NiF2(110), top Ni atom (originally bonded to 5 F) carrying 1 PMe3, 1.20 nm² cell by r2SCAN+rVV10 => Bader charge of the Ni atom 1.27 e, total Bader charge of the ligands 0.35 e, outward displacement of the Ni atom 0.21 Å, length of the Ni atom's shortest bond to the surface 2.03 Å, number of the Ni atom's remaining bonds to the surface 5